Task: estimate the r2SCAN+rVV10 result for the Zn$_{2}$SnO$_{4}$ (001) (Imma) [spinel (100)]/CuAlTe$_{2}$ (001) (I-42d) interface.
Answer: closest atomic contact across the interface 1.80 angstrom and interface dipole potential step ΔV -1.83 eV